Simulation summary

We ran PBE0-D3(BJ) on the gas-phase reaction Ru(vtms)(CO)4 → Ru(CO)4 + SiMe3(vinyl) (vtms: vinyltrimethylsilane) and found that its shortest Ru-C distance to the leaving ligand in the reactant is 2.219 Å, its longest Ru-C distance to the leaving ligand in the reactant is 2.246 Å, its total Wiberg-Mayer bond order to the leaving ligand is 0.80, its Bader charge on the leaving ligand in the reactant is -0.17 e and its electronic dissociation energy to unrelaxed fragments is 237 kJ/mol.